First-principles data

When a free-standing (110) film of 4 cation layers cut from α-PbO2-type (Pbcn) TiO2 (indexed on a 4.5 × 5.5 × 4.9 Å cell, with 3 H2O taken up on each face per 35 Å² cell) is calculated with r²SCAN+rVV10 (remark: not checked against measurements; some molecules are loosely bound and turn easily; sensitive to the arrangement of H), the mean Bader charge of H2O bound to no cations (at the face with the higher vacuum level) is 0.01 e.